{"formula": "ordered BaGa3.5Al0.5", "sg": "P-4m2, No. 115", "xc": "r2SCAN", "quadrupole coupling size (Al) [MHz]": 7.38, "highest NQR line (Al) [MHz]": 2.21}